Al3 As4 In2 P1 in #119, at p = 8 GPa by CAM-B3LYP -> calculated bandgap energy 4.53 eV
LaBiScAlO6 in R3 by HSE03 -> calculated bandgap energy 3.82 eV
Co5 Ge4 Ni1 Pt2 in #42 by PBEsol+DMFT -> calculated bandgap energy 0.00 eV
ZrAl3-type Pd$_3$In in #139, -1% isotropic strain within the (100) plane by r²SCAN -> calculated bandgap energy 0.00 eV